DFT results

formula	symmetry	method	mean hole mass in HSE06 [mₑ]
trigonal AgScSe2	P-3m1	HSE06 with spin-orbit coupling where it matters, averaged at 300 K, over all directions	0.33